tetragonal Sc2HfCu in P4/mmm, +0.5% [001] uniaxial strain by HSE12s+SOC → calculated band gap Eg 0.0 eV